Computed values

At the EAM (force field) level, Ti2W (I4/mmm) (+1.5% biaxial strain in the (001) plane) shows a frequency of the lowest Γ-point optical mode (negative values denote imaginary frequencies) of 182.8 cm⁻¹.
At the HSE level, ordered Hf0.5Zr1.5Hg (P4mm) shows a stiffness matrix element C33 of 132.3 GPa, a stiffness matrix element C44 of 97.02 GPa, a Poisson's ratio (Hill) of 0.314, a polycrystalline longitudinal sound velocity of 4.071 km s⁻¹, a S-wave velocity of the polycrystalline material of 2.119 km s⁻¹ and an elastic Debye temperature θ_D of 251.0 K.
According to GGA-PBEsol, InAsO4 (Cmcm) (remark: without LO-TO splitting) has a highest Γ-point phonon frequency of 873 cm⁻¹.
At the r²SCAN level, Ga5NP3As (Imm2) shows a ρ_calc of 4.728 g cm⁻³, a mean nearest-neighbour distance of 2.272 Å, a lattice parameter a of 3.768 Å, a length of lattice vector b of 3.768 Å, a length of lattice vector c of 26.25 Å and an avg. NN distance at the Ga site (4 neighbors) of 2.302 Å.
According to HISS, ZrSi2CGe2 (Imm2) (-3% biaxial strain in the (100) plane) has a density of states within about 0.2 eV of the Fermi energy of 0.111 states/eV per atom and an average in-plane stress (tensile positive) of -6.798 GPa.
According to WC, AgGaSeTe (I2_12_12_1) has a formation energy from the elements of -0.28 eV/atom.
According to GGA-PBEsol, ZrTi2O (Cmmm) has an average volume per atom of 14.4 Å3/atom.
According to vdW-DF3-opt1, MgNb2B6 (P6/mmm) has a density of states within about 0.2 eV of the Fermi energy of 0.164 states/eV per atom.